Calculated properties

Task: estimate the r²SCAN result for ScPdAgAu in I-4m2.
Answer: reflectivity (450 nm) 52 %, reflectivity (550 nm) 47 %, reflectivity (633 nm) 49 % and reflectivity (650 nm) 50 %

Q: What does r²SCAN give for tetragonal Sc₂NiRu intermetallic in P4/mmm?
A: The bulk elastic modulus is 133 GPa.

Task: estimate the r²SCAN result for tetragonal Y₂Pt₅Cu₂Ga intermetallic in P4/mbm.
Answer: reflectivity (450 nm) 55 %, reflectivity (550 nm) 59 %, reflectivity (633 nm) 60 % and reflectivity (650 nm) 60 %

Task: estimate the r²SCAN result for cubic Th₃Co₃Sb₄ (thorium cobalt antimonide) in I4̄3d.
Answer: real part of the relative permittivity at 633 nm 9.9 and imaginary relative permittivity (2nk) at 633 nm 17

Task: estimate the r2SCAN+rVV10 result for monoclinic MnTi₂S₆ (manganese titanium sulfide) in C2/m.
Answer: average Bader charge of Mn 1.33 e, average Bader charge of Ti 1.86 e and average Bader charge of S -0.84 e

Task: estimate the r²SCAN result for Sc5RuGa4 in P4/mmm.
Answer: bare Drude plasma energy 3.31 eV, smallest eigenvalue of the unscreened plasma frequency tensor 3.00 eV, energy of the lowest plasmon mode 14.11 eV, fraction of incident sunlight absorbed by an opaque specimen 44 %, daylight transmission at 10 nm thickness 18 % and spectral extent of optical hyperbolicity 0.00 eV

Task: estimate the r²SCAN result for orthorhombic TiTa₂B₄ (titanium tantalum boride) in Immm (remark: metallic, and in good metals electrons carry most of the heat).
Answer: electronic heat conductivity λe at 300 K by the Wiedemann–Franz–Lorenz law 78 W/(m K), K/G 1.20, longitudinal elastic wave velocity (vl) 7.53 km s⁻¹, shear-wave speed cs 4.73 km s⁻¹, average speed of sound 5.21 km s⁻¹, Debye temperature θD 718 K and minimum lattice thermal conductivity κ_min 2.0 W/(m K)

Q: What does r²SCAN give for trigonal Cs₃Pb₂PaO₆ (cesium lead protactinium oxide) in P3̄m1?
A: The calculated direct band gap with SOC is 2.92 eV.

Task: estimate the r2SCAN+rVV10 result for orthorhombic CsRbAs (cesium rubidium arsenide) in Pmma.
Answer: As 4p electron count per atom (filled states) 4.4 and occupied As 4p band center relative to the Fermi level -1.32 eV

Task: estimate the r2SCAN+rVV10 result for tetragonal ytterbium oxide bromide (YbOBr) in P4/nmm.
Answer: electron effective mass for density of states calculations 6.3 m0, effective density of states in the conduction band at 300 K 3.9e+20 cm⁻³, energy distance to the next-lowest conduction band with the same spin orientation 0.00 eV, spin splitting between the conduction band edges 4.36 eV, hole effective mass 2.3 m0 and valence-band density-of-states effective mass 2.4 m0

Q: What does r2SCAN+rVV10 give for PtTeCl2 in P-1?
A: The valence-band density-of-states effective mass is 3.2 m0, the effective density of states for holes at T = 300 K is 1.4e+20 cm⁻³ and the splitting of the top two valence bands is 0.08 eV.

Task: estimate the r²SCAN result for monoclinic Ba₂Rh₂Ge (barium rhodium germanide) in C2/c.
Answer: average Bader charge of Ba 1.12 e, average Bader charge of Rh -0.99 e and average Bader charge of Ge -0.26 e